Computed values

Al₃CuLiNiZr₃ (#190), at 3 GPa by optB88-vdW => density of states within about 0.4 eV of the Fermi level 0.625 states/eV per atom
HfScIr2 (P42/mmc) by DFT-LDA => density of states within about 0.4 eV of the Fermi level 0.701 states/eV per atom